| crystal | case | theory | remark | result |
|---|---|---|---|---|
| free-standing (-111) slab of monoclinic (P21/c) HfO₂ with 5 cation layers | after adsorption of 3 HCl per 44 Å² on each of the two surfaces | r²SCAN+rVV10 | not checked against measurements | change from the bulk in the spacing between cation layers 1 and 2 (counted from the surface, mean of both faces) 0.2 %; change from the bulk in the spacing between cation layers 2 and 3 (counted from the surface, mean of both faces) 0.3 % |
| unsupported (111) nanosheet comprising 2 cationic layers of orthorhombic Pca21-ZrO₂ | 46 Å² surface cell, each face with 4 O replaced at 2 F per O, polar along [001], faces identified by polarization as cut | r²SCAN+rVV10 | not checked against measurements; the film left that phase as it relaxed, and what it became depends on the search; the phase may yet survive in DFT | change from the bulk in the spacing between cation layers 1 and 2 (counted from the polarization's positive face) 24.8 % |